DFT results

zirconium disilicide (ZrSi2) in Cmcm, off-center N on the Si site, the 4c Si site whose nearest neighbor is Si at 2.60 Å by GGA-PBEsol (remark: not checked against measurements) → formation energy above that of the most favorable N site, at the Zr-rich extreme where the formation energy of a native defect falls to zero 0.81 eV, formation energy above that of the most favorable N site, at the Si-rich extreme where the formation energy of a native defect falls to zero 3.19 eV